[rev-vdW-DF2//r2SCAN+rVV10] amorphous SiO2 with 4.1 OH per nm², reaction O-H* + SiMe(NMe2)3 → O-SiMe(NMe2)2* + HNMe2 (first ligand exchange), 1.45 nm² cell (remark: r2SCAN+rVV10 missed its lab check on barriers; one patch of a glass that a learned potential made): E_a (from the adsorbed state) = 0.83 eV, saddle-point energy relative to the reactant asymptote = -0.46 eV, E_a,rev (from adsorbed products) = 1.39 eV, effective barrier with desorption included (largest climb from any state to a later one along the reaction path) = 0.83 eV